First-principles data

According to RPBE//r2SCAN+rVV10, the removal of one surface atom as WO2Br2(g) on initially bare monoclinic WO3(001), after replacing 1.8 O per nm² by 2 Br each (1.08 nm² cell) (remark: not checked against measurements; an upper bound) has a removal energy (at the easiest site found, with any ligands taken from the surface) of 0.44 eV. According to rev-vdW-DF2//r2SCAN+rVV10, the removal of one surface atom as ZrBr4(g) on clean ZrN(100) surface after uptake of 9.5 Br atoms/nm² (0.84 nm² surface cell) (remark: not checked against measurements; an upper bound) has a removal energy (at the easiest site found, with any ligands taken from the surface) of 2.75 eV. According to r2SCAN+rVV10, the removal of one surface atom as SiBr4(g) on initially bare Si(111), with adatoms and rest atoms (2×2), after adsorbing 10.4 Br per nm² (1.53 nm² cell) (remark: not checked against measurements; a rebuilt layer, which a real surface needn't reach; an upper bound) has a removal energy (at the easiest site found, with any ligands taken from the surface) of 0.57 eV. According to RPBE//r2SCAN+rVV10, the removal of one surface atom as Ag(g) on initially bare Ag(111), after adsorbing 1.2 F per nm² (0.86 nm² cell) (remark: not checked against measurements; an upper bound) has a removal energy (at the easiest site found, with any ligands taken from the surface) of 2.28 eV. At the RPBE//r2SCAN+rVV10 level, the removal of one surface atom as SiH(g) on initially unpassivated 4H-SiC(11-20) with 3.7 nm⁻² adsorbed H (1.07 nm² surface cell) (remark: not checked against measurements; an upper bound) shows a removal energy (at the easiest site found, with any ligands taken from the surface) of 8.15 eV. According to r2SCAN+rVV10, the removal of one surface atom as GeCl4(g) on Ge(100)-(2×1), with one H on each dimer atom, after replacing 6.3 H per nm² by Cl (1.28 nm² cell) (remark: not checked against measurements; an upper bound) has a removal energy (at the easiest site found, with any ligands taken from the surface) of 4.59 eV. At the rev-vdW-DF2//r2SCAN+rVV10 level, the removal of one surface atom as SiCl4(g) on pristine p(2×2)-reconstructed Si0.5Ge0.5(100) slab with tilted dimers after Cl adsorption at 9.8 per nm² (1.23 nm² surface cell) (remark: not checked against measurements; a rebuilt layer, which a real surface needn't reach; an upper bound; one random arrangement of the alloy) shows a removal energy (at the easiest site found, with any ligands taken from the surface) of 1.19 eV. At the RPBE//r2SCAN+rVV10 level, the removal of one surface atom as GaCl3(g) on GaN(0001), with NH2 on three in four of the top Ga atoms and NH3 on the rest, after replacing 2.9 NH2 per nm² by Cl (1.05 nm² cell) (remark: not checked against measurements; an upper bound; the polar slab has an unscreened field) shows a removal energy (at the easiest site found, with any ligands taken from the surface) of 4.60 eV. At the rev-vdW-DF2//r2SCAN+rVV10 level, the removal of one surface atom as TaCl5(g) on Cl-covered Ta(110) at a coverage of 19.6 Cl atoms/nm², starting from the clean surface (0.92 nm² surface cell) (remark: not checked against measurements; a rebuilt layer, which a real surface needn't reach; an upper bound) shows a removal energy (at the easiest site found, with any ligands taken from the surface) of -1.44 eV. At the rev-vdW-DF2//r2SCAN+rVV10 level, the removal of one surface atom as VCl(g) on initially bare VN(100) after substitution of 6.0 N per nm², each by 3 Cl (0.67 nm² surface cell) (remark: not checked against measurements; a rebuilt layer, which a real surface needn't reach; an upper bound; its electronic state is in doubt) shows a removal energy (at the easiest site found, with any ligands taken from the surface) of 4.90 eV. At the HSE06//r2SCAN+rVV10 level, the removal of one surface atom as AlBr3(g) on partially Br-exchanged AlN(10-10) (4.3 NH2 per nm² replaced by Br), originally with one NH2 on each top Al and one H on each top N (0.93 nm² surface cell) (remark: not checked against measurements; an upper bound) shows a removal energy (at the easiest site found, with any ligands taken from the surface) of 9.44 eV. According to r2SCAN+rVV10, the removal of one surface atom as SrCl2(g) on tetragonal SrTiO3(001) with TiO2 termination, initially bare, after exchange of 5.0 O/nm², each for 2 Cl (1.21 nm² surface cell) (remark: not checked against measurements; a rebuilt layer, which a real surface needn't reach; an upper bound) has a removal energy (at the easiest site found, with any ligands taken from the surface) of 5.42 eV. At the rev-vdW-DF2//r2SCAN+rVV10 level, the removal of one surface atom as WI4(g) on I-covered W(110) at a coverage of 10.6 I atoms/nm², starting from the clean surface (0.85 nm² surface cell) (remark: not checked against measurements; a rebuilt layer, which a real surface needn't reach; an upper bound) shows a removal energy (at the easiest site found, with any ligands taken from the surface) of 1.16 eV. At the r2SCAN+rVV10 level, the removal of one surface atom as H2O(g) on bare m-ZrO2(001) + 11.2 HCl(ads)/nm² in a rearranged geometry (1.07 nm² surface cell) (remark: not checked against measurements; a rebuilt layer, which a real surface needn't reach; an upper bound) shows a removal energy (at the easiest site found, with any ligands taken from the surface) of 0.92 eV. According to HSE06//r2SCAN+rVV10, the removal of one surface atom as SiBr4(g) on β-Si3N4(0001) with 6.0 OH and 6.0 NH per nm², after replacing 6.0 OH per nm² by Br (1.50 nm² cell) (remark: not checked against measurements; an upper bound; the starting surface has a lower form) has a removal energy (at the easiest site found, with any ligands taken from the surface) of 7.08 eV. According to rev-vdW-DF2//r2SCAN+rVV10, the removal of one surface atom as Ti(g) on rearranged bare-surface C54-TiSi2(001) with 3.8 S atoms per nm² adsorbed (1.57 nm² surface cell) (remark: not checked against measurements; a rebuilt layer, which a real surface needn't reach; an upper bound) has a removal energy (at the easiest site found, with any ligands taken from the surface) of 6.72 eV. At the HSE06//r2SCAN+rVV10 level, the removal of one surface atom as YBr3(g) on initially bare bixbyite Y2O3(111), after adsorbing 4.6 HBr per nm² (1.94 nm² cell) (remark: not checked against measurements; a rebuilt layer, which a real surface needn't reach; an upper bound) shows a removal energy (at the easiest site found, with any ligands taken from the surface) of 5.35 eV. At the r2SCAN+rVV10 level, the removal of one surface atom as RhO2(g) on O-covered Rh(111) at a coverage of 12.1 O atoms/nm², starting from the clean surface (0.75 nm² surface cell) (remark: not checked against measurements; a rebuilt layer, which a real surface needn't reach; an upper bound; r2SCAN+rVV10's magnetism here may be an artefact) shows a removal energy (at the easiest site found, with any ligands taken from the surface) of 6.57 eV. At the RPBE//r2SCAN+rVV10 level, the removal of one surface atom as GaBr3(g) on clean GaAs(110) surface after uptake of 4.4 Br atoms/nm² (1.35 nm² surface cell) (remark: not checked against measurements; a rebuilt layer, which a real surface needn't reach; an upper bound) shows a removal energy (at the easiest site found, with any ligands taken from the surface) of 1.64 eV. At the HSE06//r2SCAN+rVV10 level, the removal of one surface atom as GaCl3(g) on initially clean a-InGaZnO4 after O → 2 Cl exchange at 6.0 O sites per nm² (1.16 nm² surface cell) (remark: not checked against measurements; a rebuilt layer, which a real surface needn't reach; an upper bound; one patch of a glass that a learned potential made) shows a removal energy (at the easiest site found, with any ligands taken from the surface) of 0.17 eV. According to HSE06//r2SCAN+rVV10, the removal of one surface atom as CCl(g) on Cl-adsorbed diamond(100) (θ = 11.9 Cl/nm², clean starting surface: 2×1, symmetric dimers) (1.01 nm² surface cell) (remark: not checked against measurements; an upper bound; r2SCAN+rVV10's magnetism here may be an artefact) has a removal energy (at the easiest site found, with any ligands taken from the surface) of 6.68 eV. According to rev-vdW-DF2//r2SCAN+rVV10, the removal of one surface atom as AlCl3(g) on hydroxylated α-Al2O3(1-102), with 4.1 terminal OH and 4.1 bridging OH per nm², after adsorbing 3.3 HCl per nm² (1.22 nm² surface cell) (remark: not checked against measurements; an upper bound; the starting surface has a lower form) has a removal energy (at the easiest site found, with any ligands taken from the surface) of 5.50 eV. According to r2SCAN+rVV10, the removal of one surface atom as Nb(g) on initially bare Nb(110), after adsorbing 19.6 N per nm² (0.92 nm² cell) (remark: not checked against measurements; an upper bound) has a removal energy (at the easiest site found, with any ligands taken from the surface) of 7.60 eV. According to HSE06//r2SCAN+rVV10, the removal of one surface atom as CuCl(g) on initially bare Cu2O(111) after substitution of 0.8 O per nm², each by 2 Cl (1.24 nm² surface cell) (remark: not checked against measurements; a rebuilt layer, which a real surface needn't reach; an upper bound) has a removal energy (at the easiest site found, with any ligands taken from the surface) of 2.80 eV.